gas-phase dissociative ionization e⁻ + Hf(NMe2)3(NEtMe) → Hf(NMe2)3⁺ + NEtMe + 2 e⁻
functional: ωB97M-V//ωB97X-D3(BJ)
remark: not checked against measurements
Eth (thermochemical, 0 K): 9.40 eV